Calculations on ordered CdS0.75Te0.25 (Pmm2, No. 25) with PW91 yield a direction-averaged hole mass m_h (harmonic mean) of 0.518 m_e.